First-principles data

Co-Au-Ag-In compound CoAu2AgIn (P3m1), (11-20) face, 4.3 Å film by HSE06 -> magnetic moment 0.38 μB/atom
La-Ru-Co compound LaRuCo2 (R3m) by AM05 -> magnetic moment 0.61 μB/atom
Mo-Mn-Ga compound MoMn2Ga (Fm-3m), (110) face, 6.2 Å film by r2SCAN (remark: doubtful) -> magnetic moment 1.54 μB/atom
BaPbFeNbO6 (F-43m) by SCAN -> magnetic moment 0.50 μB/atom